{"compound": "ScNbO2", "space_group": "P21/m", "method": "r2SCAN", "volume [Å³ per atom]": 13.7}